compound	space group	system	theory	remark	result
BaHfS3	I4/mcm	neutral Hf vacancy, 30-atom cell, from the pure elements	DFT-PBE	doubtful: it includes the strain energy of another functional's geometry	E<sub>form</sub> 8.37 eV
FeAl (iron monoaluminide)	-	(110)-cut slab, thickness ~8 Å, Ti replacing the outermost Al atoms	DFT-PBE	-	magnetic moment 0.29 μB/atom
Ga<sub>2</sub>In<sub>2</sub>PSb<sub>3</sub>	No. 42	-	PET-MAD-S 1.6 (machine-learned potential)	-	arithmetic mean of the Voigt and Reuss shear moduli 26.74 GPa; Hill Young's modulus E<sub>H</sub> 68.00 GPa; maximum phonon frequency at Γ (simulation cell) 306.4 cm⁻¹; enthalpy of mixing ΔH<sub>mix</sub> from the P-4m2 end members InGaSb<sub>2</sub> and InGaP<sub>2</sub> 29.31 meV atom⁻¹; Poisson's ratio from the Hill-averaged bulk and shear moduli 0.272; Vickers hardness H<sub>V</sub> from an empirical formula 4.038 GPa
Au<sub>4</sub>BiPb	No. 216	neutral native Pb interstitial (Pb<sub>i</sub>), calculated in a cell of 24 atoms	DFT-PBE	-	largest displacement magnitude among host-lattice atoms 1.495 Å
AlCo<sub>2</sub>Nb	No. 123	(110) facet, 5.9 Å thin film	DFT-PBEsol	-	density of states within about 0.2 eV of the Fermi energy 0.800 states/eV per atom
Si<sub>8</sub>VW<sub>3</sub>	No. 71	(010) facet, 7.9 Å thin film	DFT-PBE	-	E<sub>surf</sub> 2.38 J/m²
AlCNW	No. 156	-	DFT-PBE	-	unit cell dimension a 3.125 Å; unit-cell parameter c 5.679 Å; theoretical density 8.190 g/cc; average nearest-neighbor distance ⟨d<sub>NN</sub>⟩ 1.968 Å; smallest interatomic separation 1.902 Å
TaTe<sub>4</sub>W	No. 187	Sc-on-W substitution (Sc<sub>W</sub>), with 25% scandium	WC	-	density of states within about 0.4 eV of the Fermi energy 0.653 states/eV per atom